Formula	Space group	System	Functional	Magnetic moment per atom [μ_B/atom]
Ru-Co-Ni-Al compound RuCoNi₂Al₄	R3̄m	+1.6% biaxial strain in the (0001) plane	GGA-PBE	0.2
AgFeVO4	Imma	-	r²SCAN	0.6